MgCdO2 in R-3m, neutral Mg vacancy, Mg-rich | r²SCAN (remark: ends as Cd on Mg's site beside a vacancy of Cd) | change of net moment 2 μB